According to rev-vdW-DF2, BaCu (space group P6_3/mmc, no. 194) has a net magnetic moment of 0.00 μB/atom.
At the DFT-r2SCAN level, TiRe2FeAl2 (space group C2/m, no. 12) shows a spin polarisation of the current, negative for the minority spin of 0.00 %, a lowest plasma frequency of any direction of 2.25 eV, a highest plasma frequency of any direction of 3.44 eV, a resistivity times mean free path of 18.6 10⁻¹⁶ Ω m², a resistivity times mean free path, along the best axis of 13.9 10⁻¹⁶ Ω m² and a resistivity times mean free path, along the worst axis of 28.0 10⁻¹⁶ Ω m².
At the DFT-r2SCAN level, LiTi17Ta3C14O10 (space group P-3m1, no. 164) shows a net magnetic moment of 0.00 μB/atom.
At the DFT-r2SCAN level, Nb8O7N9 (space group P1, no. 1) (remark: the magnetic order is undecided) shows a net magnetic moment of 0.04 μB/atom.
According to DFT-HSE06, LiGeS2 (space group Pbam, no. 55) has a volume of 21.9 Å³/atom.
At the r2SCAN+U level, Ni3Mn3V4O16 (space group C2, no. 5) shows a volume of 11.3 Å³/atom.
According to r2SCAN+rVV10, Ta3Te2 (space group I4/mmm) has an energy above competing phases of 16 meV/atom and a states at Fermi level of 0.45 per eV per atom.
At the HSE06+D3 level, TlBi2In3S9 (space group P2_1/m, no. 11) shows a theoretical band gap of 2.29 eV.
At the DFT-r2SCAN level, the (0001) surface of Ti4Nb3Pt5B15 (space group P3m1) shows a surface energy of 1.91 J/m2.
According to PBE0, Sr16Hf7VO32 (space group P2/m, no. 10) (remark: the magnetic order is undecided) has a net magnetic moment of 0.02 μB/atom.
According to DFT-r2SCAN, NaTi2Ta4Bi2 (space group I4/mmm) has a net magnetic moment of 0.00 μB/atom.
According to DFT-r2SCAN, a Ca4WO7(0 0 1) slab (space group P2_1, no. 4) has an ionization energy of 4.75 eV.
At the DFT-r2SCAN level, a TiFeSb(1 1 4) slab (space group P4_2/mmc, no. 131) shows a work function of 4.19 eV.
According to DFT-r2SCAN, Ca3AgSi3 (space group Imm2, no. 44) has a density of 3.15 g/cm³, an energy above competing phases of 54 meV/atom, a cohesive energy of 3.79 eV/atom and a states at Fermi level of 0.19 per eV per atom.
At the DFT-r2SCAN level, NaCl-type ScO shows a bulk modulus of 193 GPa.
According to DFT-r2SCAN, CaNbO3 (space group Pnma) has a bulk modulus of 179 GPa.